Simulation summary

We ran r2SCAN on tetragonal ordered MnSe0.2Te0.8 (I-4m2, tetragonal) (using the Cd5SeTe4 cell parameters) and found that its computed electronic band gap is 0.95 eV. We ran HSE06+D3(BJ) on hexagonal molybdenum vanadium selenide Mo3VSe8 (P-6m2, hexagonal) and found that its net magnetization is 0.08 Bohr magnetons per atom.